First-principles data

- monoclinic IGZO (InGaZnO4) [P2/m], Co substitutional on Ga (Co_{Ga}), cation-ordered phase, lowest-total-energy configuration at each defect charge: r2SCAN meta-GGA (remark: the supercell may bias an open shell's anisotropy; not checked against measurements) lowest principal value of the elastic dipole (positive if it expands the crystal) (charge -1, Fermi level at the valence band top) -1.3 eV, middle principal value of the elastic dipole (positive if it expands the crystal) (charge -1, Fermi level at the valence band top) 2.4 eV, highest principal value of the elastic dipole (positive if it expands the crystal) (charge -1, Fermi level at the valence band top) 5.1 eV
- the reaction Ru(C2H5)Cp(CO)2* + H* → RuCp(CO)2* + C2H6* on Ru(0001) precovered with 10.1 H per nm², 1.59 nm² cell: r2SCAN+rVV10//rev-vdW-DF2 (remark: the same calculation in rev-vdW-DF2 missed its lab check on clean surfaces' barriers; the barrier may be too high, as the path starts above the reactants' lowest state; the search may have missed a lower arrangement of the layer; the clean surface's cell may differ in width) energy of the transition state less that on the clean surface, both relative to the gas 0.43 eV
- amorphous In-Ga-Zn oxide (In:Ga:Zn = 10:1:1), Ga atom (bonded to 5 O; 3.07 Å from the defect) at interstitial H (charge -1; as H on metal; nearest metals In at 1.8 Å, In at 1.9 Å, Ga at 3.1 Å, Ga at 3.3 Å and In at 3.3 Å): LAK on r2SCAN geometries (remark: such values missed their lab check; a learned potential made the glass; usually not the lowest form at this charge; includes a lasting rearrangement of the glass) quadrupole coupling C_Q of ⁷¹Ga -9.1 MHz
- gaseous OSiMe3, name: trimethylsiloxyl radical: CCSD(T)//ωB97X-D3(BJ) adiabatic electron affinity 3.05 eV